Simulation summary

Crystal	Case	Functional	Remark	Result
p(2×2) asymmetric-dimer phase of clean Si<sub>0.5</sub>Ge<sub>0.5</sub>(100)	C atom (bonded to 3 H and N; one of 6 alike) of intact adsorbed HfCp(NMe2)3, at a coverage of 0.82/nm²	PBEsol ΔSCF on r2SCAN+rVV10 geometries	its lab check passed, but had no case like this; one random arrangement of the alloy; partly dissociated, with a bond stretched by over 18%; at best metastable, as a reacted form is lower	E<sub>B</sub>(C 1s) (adsorbate-free surface E<sub>vac</sub> = 0, calibrated to one experimental line) 289.97 eV
bare β-Si3N4(0001)	C atom (bonded to H, 2 C and Pt; one of 2 alike) of intact adsorbed Pt(MeCp)Me3, coverage 0.67 per nm²	HSE06 ΔSCF on r2SCAN+rVV10 geometries	its lab check passed, but had no case like this; the surface is metastable, as it has a lower form; partly dissociated, with a bond stretched by over 18%; at best metastable, as a reacted form is lower	E<sub>B</sub>(C 1s) (adsorbate-free surface E<sub>vac</sub> = 0, calibrated to one experimental line) 290.29 eV
MgO(100) (clean surface)	C atom (in C4F5; bonded to C and F, and to O of the surface) of reacted hexafluorobutadiene (split into C4F5 (on Mg and O) and F (on Mg)), at a coverage of 0.71/nm²	r2SCAN ΔSCF on r2SCAN+rVV10 geometries	its lab check passed, but had no case like this; other products may be lower	E<sub>B</sub>(C 1s) (adsorbate-free surface E<sub>vac</sub> = 0, calibrated to one experimental line) 293.14 eV
α-cristobalite SiO<sub>2</sub> (101) with silanol number α<sub>OH</sub> = 4.9 nm⁻² (single silanols)	C atom (bonded to 3 C and Sc; one of 2 alike) of intact adsorbed Sc(MeCp)3, at a coverage of 0.61/nm²	PBEsol ΔSCF on r2SCAN+rVV10 geometries	its lab check passed, but had no case like this; partly dissociated, with a bond stretched by over 18%	E<sub>B</sub>(C 1s) (adsorbate-free surface E<sub>vac</sub> = 0, calibrated to one experimental line) 289.50 eV
hydroxylated α-Al<sub>2</sub>O<sub>3</sub>(0001) termination with 15.3 μ-OH/nm²	C atom (bonded to 2 H, C and Al; one of 3 alike) of intact adsorbed Al(iBu)3, at a coverage of 0.73/nm²	r2SCAN ΔSCF on r2SCAN+rVV10 geometries	its lab check passed, but had no case like this	E<sub>B</sub>(C 1s) (adsorbate-free surface E<sub>vac</sub> = 0, calibrated to one experimental line) 287.29 eV
bare monoclinic ZrO2(001)	C atom (in CH3O; bonded to 3 H and O) of reacted MeOH (split into CH3O (on Zr) and H (on O)), coverage 0.93 per nm²	PBEsol ΔSCF on r2SCAN+rVV10 geometries	its lab check passed, but had no case like this; the surface is metastable, as it has a lower form; other products may be lower	E<sub>B</sub>(C 1s) (adsorbate-free surface E<sub>vac</sub> = 0, calibrated to one experimental line) 291.64 eV
bare anatase TiO2(101)	C atom (bonded to 3 H and C) of intact adsorbed acetic acid, coverage 0.86 per nm²	r2SCAN ΔSCF on r2SCAN+rVV10 geometries	-	E<sub>B</sub>(C 1s) (adsorbate-free surface E<sub>vac</sub> = 0, calibrated to one experimental line) 291.15 eV
clean Ta(110)	C atom (in C2H5N; bonded to 3 H and N) of reacted SiMe2(NMe2)2 (split into C4H12NSi (on Ta), C2H5N (on Ta) and H (on Ta)), at a coverage of 0.81/nm²	PBEsol ΔSCF on r2SCAN+rVV10 geometries	its lab check passed, but had no case like this; other products may be lower	C 1s binding energy (referenced to the Fermi level, calibrated to one measured line) 285.54 eV
4H-SiC (11-20), clean	surface C atom (bonded to 3 Si, and to C of the adsorbate; level with the adsorbate-free surface's top heavy atom) beside intact adsorbed aniline, at a coverage of 0.93/nm²	PBEsol ΔSCF on r2SCAN+rVV10 geometries	-	E<sub>B</sub>(C 1s) (adsorbate-free surface E<sub>vac</sub> = 0, calibrated to one experimental line) 289.05 eV; C 1s chemical shift referenced to the substrate's own C 1s line 0.95 eV
clean Mo(110)	C atom (in C4H11NSi; bonded to 3 H and C) of reacted SiH3(NEt2) (split into C4H11NSi (on Mo) and 2 × H (on Mo)), at a coverage of 0.89/nm²	PBEsol ΔSCF on r2SCAN+rVV10 geometries	its lab check passed, but had no case like this; other products may be lower; the hole is probably overscreened in this small cell; a charge-transfer final state, so the main line may lie higher	C 1s binding energy (referenced to the Fermi level, calibrated to one measured line) 285.57 eV
Ir(111), with a quarter layer of O in fcc hollows (2×2)	C atom (in C7H9; bonded to H and 2 C; C-C 1.39 to 1.44 Å) of the adsorbed product of the step Ru(EtCp)2 → Ru(EtCp)* + EtCp*, coverage 0.98 per nm²	r2SCAN ΔSCF on r2SCAN+rVV10 geometries	its lab check passed, but had no case like this; the product may have lower forms	C 1s binding energy (referenced to the Fermi level, calibrated to one measured line) 283.40 eV
bare (010) surface of NiSi (space group Pnma, b < a and b < c)	C atom (bonded to H and 2 C, and to Ni of the surface) of intact adsorbed RuCp2, at a coverage of 0.89/nm²	r2SCAN ΔSCF on r2SCAN+rVV10 geometries	its lab check passed, but had no case like this; the thin slab distorts; the surface is metastable, as it has a lower form; partly dissociated, with a bond stretched by over 18%	C 1s binding energy (referenced to the Fermi level, calibrated to one measured line) 284.21 eV
monoclinic HfO<sub>2</sub>(001) film with Ti<sub>3</sub>AlC(001) top and bottom electrodes	C atom (bonded to 6 Ti at 2.03 to 2.16 Å; 4.1 Å from the defect's centre; 2.0 Å into the electrode from the electrode's outer plane) at N on C's site (2.1 Å into the electrode from the electrode's outer plane) in a stack	PBEsol ΔSCF on r2SCAN geometries	atoms' shifts narrowly missed their lab check; one small model of the interface; the stack's own moments are left out	C 1s BE (vs. E<sub>F</sub>, calibrated to one measured line) 282.39 eV; C 1s core-level shift (CLS) referenced to the mean binding energy within the electrode in the absence of the defect 0.05 eV; C 1s initial-state shift with respect to the average binding energy in the electrode interior of the defect-free stack 0.06 eV; screening contribution to the C 1s binding-energy shift, referenced to the average inside the electrode of the defect-free stack -0.01 eV
bare Ge(100) in the p(2×2) buckled-dimer reconstruction	C atom (bonded to 3 C) of intact adsorbed Ru(EtCp)2, at a coverage of 0.78/nm²	r2SCAN ΔSCF on r2SCAN+rVV10 geometries	its lab check passed, but had no case like this; partly dissociated, with a bond stretched by over 18%; less sure, as electrons probably drifted into a level that the hole pulls down	E<sub>B</sub>(C 1s) (adsorbate-free surface E<sub>vac</sub> = 0, calibrated to one experimental line) 289.33 eV
bare Cu2O(111)	C atom (bonded to 3 H and Si; one of 3 alike) of intact adsorbed SiMe3(NMe2), coverage 0.81 per nm²	r2SCAN ΔSCF on r2SCAN+rVV10 geometries	its lab check passed, but had no case like this; another termination may be more stable; the surface is metastable, as it has a lower form	E<sub>B</sub>(C 1s) (adsorbate-free surface E<sub>vac</sub> = 0, calibrated to one experimental line) 289.47 eV
clean Co(0001)	C atom (bonded to 2 H, N and C) of intact adsorbed BuNH2, at a coverage of 1.19/nm²	PBEsol ΔSCF on r2SCAN+rVV10 geometries	its lab check passed, but had no case like this; the hole is probably overscreened in this small cell	C 1s binding energy (referenced to the Fermi level, calibrated to one measured line) 285.89 eV
clean Pt(111)	C atom (in CO; bonded to O, and to 3 Pt of the surface; one of 2 alike) of the adsorbed product of the step W(CO)5* → W(CO)4* + CO* (earlier: W(CO)6 dissociates at its bond to CO), at a coverage of 0.94/nm²	r2SCAN ΔSCF on r2SCAN+rVV10 geometries	its lab check passed, but had no case like this; the program warned about the relaxation's electronic state; the product may have lower forms	C 1s binding energy (referenced to the Fermi level, calibrated to one measured line) 285.72 eV
Cl-terminated Si(100)-(2×1) (one Cl per dimer atom)	C atom (in C13H17HfO; bonded to 3 C and Hf; one of 2 alike) of reacted Hf(MeCp)2Me(OMe) (split into C13H17ClHfO (with Cl from the slab, with no bond to the surface) and CH3 (on Si)), at a coverage of 0.42/nm²	r2SCAN ΔSCF on r2SCAN+rVV10 geometries	its lab check passed, but had no case like this; other products may be lower	E<sub>B</sub>(C 1s) (adsorbate-free surface E<sub>vac</sub> = 0, calibrated to one experimental line) 289.49 eV
bare rutile-phase SnO<sub>2</sub> (110) substrate	C atom (in C3H9Si; bonded to 3 H and Si; C-Si 1.88 Å) of reacted SiMe3Cl (split into C3H9Si (on O) and Cl (on Sn)), at a coverage of 0.78/nm²	HSE06 ΔSCF on r2SCAN+rVV10 geometries	its lab check passed, but had no case like this; other products may be lower	E<sub>B</sub>(C 1s) (adsorbate-free surface E<sub>vac</sub> = 0, calibrated to one experimental line) 290.22 eV
clean Ru(0001)	C atom (bonded to 3 H and C, and to Ru of the surface) of intact adsorbed Ru(acac)3, at a coverage of 0.63/nm²	r2SCAN ΔSCF on r2SCAN+rVV10 geometries	its lab check passed, but had no case like this; partly dissociated, with a bond stretched by over 18%	C 1s binding energy (referenced to the Fermi level, calibrated to one measured line) 284.92 eV
pristine (001) facet of C54-type TiSi<sub>2</sub>	C atom (in C3H8N; bonded to 3 H and C) of reacted Ti(NEtMe)4 (split into C9H24N3Ti (on Si and Ti) and C3H8N (on Ti)), at a coverage of 0.64/nm²	RPBE ΔSCF on r2SCAN+rVV10 geometries	its lab check passed, but had no case like this; the thin slab distorts; the surface is metastable, as it has a lower form; other products may be lower	C 1s binding energy (referenced to the Fermi level, calibrated to one measured line) 284.91 eV
clean Cu(111)	C atom (bonded to 3 H and C; one of 12 alike) of intact adsorbed Hf(OtBu)4, at a coverage of 0.67/nm²	PBEsol ΔSCF on r2SCAN+rVV10 geometries	its lab check passed, but had no case like this; a charge-transfer final state, so the main line may lie higher	C 1s binding energy (referenced to the Fermi level, calibrated to one measured line) 284.69 eV
fluorinated wurtzite-phase ZnO(10-10) carrying 11.9 F/nm²	C atom (in C5HF6O2; bonded to H and 2 C) of reacted hexafluoroacetylacetone (enol) (split into C5HF6O2 (on Zn) and H (on O)), at a coverage of 0.75/nm²	r2SCAN ΔSCF on r2SCAN+rVV10 geometries	its lab check passed, but had no case like this; the surface is metastable, as it has a lower form; other products may be lower	E<sub>B</sub>(C 1s) (adsorbate-free surface E<sub>vac</sub> = 0, calibrated to one experimental line) 291.10 eV
clean (010) surface of β-Ga<sub>2</sub>O<sub>3</sub>	C atom (in CHO2; bonded to H and 2 O) of reacted HCOOH (split into CHO2 (on Ga) and H (on O)), at a coverage of 0.73/nm²	PBEsol ΔSCF on r2SCAN+rVV10 geometries	its lab check passed, but had no case like this; the surface is metastable, as it has a lower form; other products may be lower; less sure, as electrons probably drifted into a level that the hole pulls down	E<sub>B</sub>(C 1s) (adsorbate-free surface E<sub>vac</sub> = 0, calibrated to one experimental line) 294.84 eV
GaN(10-10) with one NH<sub>2</sub> on each surface Ga atom and one H on each surface N atom	C atom (in CO; bonded to O, and to N and Ga of the surface) of reacted CO (turned into CH2NO (with NH2 from the slab, on Ga)), at a coverage of 1.01/nm²	r2SCAN ΔSCF on r2SCAN+rVV10 geometries	its lab check passed, but had no case like this; other products may be lower; less sure, as electrons probably drifted into a level that the hole pulls down	E<sub>B</sub>(C 1s) (adsorbate-free surface E<sub>vac</sub> = 0, calibrated to one experimental line) 291.02 eV
F-covered AlN(0001) (3 F per 4 topmost Al)	C atom (bonded to 3 H, and to Al of the surface) of intact adsorbed InMe3, at a coverage of 1.00/nm²	r2SCAN ΔSCF on r2SCAN+rVV10 geometries	its lab check passed, but had no case like this; the slab has an unscreened polarization field; partly dissociated, with a bond stretched by over 18%; the slab's own field lowers the top's lines by roughly 0.55 eV against the substrate's; at best metastable, as a reacted form is lower; a bond of the surface opens	E<sub>B</sub>(C 1s) (adsorbate-free surface E<sub>vac</sub> = 0, calibrated to one experimental line) 289.39 eV
clean Rh(111)	C atom (bonded to 3 H and Pt, and to Rh of the surface) of intact adsorbed Pt(MeCp)Me3, at a coverage of 1.01/nm²	r2SCAN ΔSCF on r2SCAN+rVV10 geometries	its lab check passed, but had no case like this; partly dissociated, with a bond stretched by over 18%	C 1s binding energy (referenced to the Fermi level, calibrated to one measured line) 283.33 eV
bare Al(111)	C atom (in C12H10Co2O6; bonded to 3 H and C; one of 3 alike) of reacted dicobalt hexacarbonyl tert-butylacetylene (rearranged), coverage 0.91 per nm²	RPBE ΔSCF on r2SCAN+rVV10 geometries	its lab check passed, but had no case like this; other products may be lower; the hole is probably overscreened in this small cell; a charge-transfer final state, so the main line may lie higher	C 1s binding energy (referenced to the Fermi level, calibrated to one measured line) 285.23 eV
bare θ-TaN(0001), ending in Ta	C atom (in C3H7O; bonded to 3 H and C; one of 2 alike) of reacted iPrOH (split into C3H7O (on Ta) and H (on Ta)), at a coverage of 1.12/nm²	RPBE ΔSCF on r2SCAN+rVV10 geometries	its lab check passed, but had no case like this; the surface is metastable, as it has a lower form; other products may be lower	C 1s binding energy (referenced to the Fermi level, calibrated to one measured line) 284.86 eV
clean Pd(111)	C atom (in C2H5Zn; bonded to 3 H and C) of the adsorbed product of the step ZnEt2 → ZnEt* + Et*, at a coverage of 0.95/nm²	PBEsol ΔSCF on r2SCAN+rVV10 geometries	its lab check passed, but had no case like this; the product may have lower forms	C 1s binding energy (referenced to the Fermi level, calibrated to one measured line) 283.87 eV
hydroxylated m-HfO<sub>2</sub>(-111) with 2.3 terminal OH, 2.3 bridging OH and 2.3 H<sub>2</sub>O per nm²	C atom (in C4H10AlO; bonded to 3 H and Al) of the adsorbed product of the step O-H* + AlMe2(OiPr) → O-AlMe(OiPr)* + CH4, at a coverage of 0.76/nm²	r2SCAN ΔSCF on r2SCAN+rVV10 geometries	its lab check passed, but had no case like this; the product may have lower forms	E<sub>B</sub>(C 1s) (adsorbate-free surface E<sub>vac</sub> = 0, calibrated to one experimental line) 288.63 eV
a-Ta<sub>2</sub>O<sub>5</sub> (4.7 OH/nm²)	C atom (in C8H26HfN4; bonded to 3 H and N; C-N 1.46 Å) of reacted Hf(NMe2)4 (turned into C8H26HfN4 (with H2 from the slab, on O)), at a coverage of 0.79/nm²	HSE06 ΔSCF on r2SCAN+rVV10 geometries	its lab check passed, but had no case like this; one small patch, and a learned potential made the glass; the surface is metastable, as it has a lower form; other products may be lower	E<sub>B</sub>(C 1s) (adsorbate-free surface E<sub>vac</sub> = 0, calibrated to one experimental line) 289.85 eV